Computed values

We ran vdW-DF2 on Br substituting for Se in CuGa2AsSe2 (I-4m2) (1 in 10) and found that its calculated E_LUMO − E_HOMO is 0.000 eV.

We ran DFT-HSE06 on the MgZnO2(100) surface (P-4m2) (8.1 Å thick film) and found that its E_vac − E_CBM is 3.0 eV.